{"formula": "zinc-blende gallium phosphide", "sg": "#216", "case": "As_Ga", "xc": "HSE", "closest arsenic–phosphorus distance, charge state 0 [Å]": 2.42, "As off-site displacement, q = 0 [Å]": 0.19, "closest arsenic–phosphorus distance, charge state -1 [Å]": 2.39, "As off-site displacement, q = -1 [Å]": 0.79}
{"formula": "zinc-blende indium phosphide", "case": "Asᵢ", "xc": "HSE", "remark": "the guest may have taken a host atom's site", "closest arsenic–phosphorus distance, charge state +1 [Å]": 2.50, "closest arsenic–indium distance, charge state 0 [Å]": 2.55}
{"formula": "zinc-blende aluminum phosphide", "case": "Asᵢ", "xc": "HSE", "closest arsenic–phosphorus distance, charge state +1 [Å]": 2.27, "closest arsenic–phosphorus distance, charge state 0 [Å]": 2.27, "closest arsenic–aluminum distance, charge state -1 [Å]": 2.28}
{"formula": "zinc-blende boron phosphide", "case": "As_B", "xc": "r²SCAN", "closest arsenic–phosphorus distance, charge state +2 [Å]": 2.21, "As off-site displacement, q = +2 [Å]": 0.04, "closest arsenic–phosphorus distance, charge state +1 [Å]": 2.22, "As off-site displacement, q = +1 [Å]": 0.01, "closest arsenic–phosphorus distance, charge state 0 [Å]": 2.24, "As off-site displacement, q = 0 [Å]": 0.05}